Formula  Case  Method  Bond length from Ta to the ligand's alcohol O [Å]  Ta–O(carboxyl) bond length [Å]  Minimum tantalum–oxygen bond length to an OH ligand [Å]  Length of the longest tantalum–hydroxide bond [Å]  d(Ta–OH2) [Å]
[Ta(C3H4O3)(OH)3(H2O)] in aqueous solution  distorted octahedral, singlet, ligand bound by 1 alcohol O and 1 carboxyl O; ligand, in any protonation state: L-lactate  B3LYP-D4/C-PCM with no outer waters  1.945  2.120  1.917  1.932  2.299
aqueous [Ta(C2H2O3)(OH)3(H2O)]  distorted octahedral, singlet, ligand bound by 1 alcohol O and 1 carboxyl O; ligand, in any protonation state: glycolate  B3LYP-D4/C-PCM with no outer waters  1.950  2.123  1.915  1.930  2.299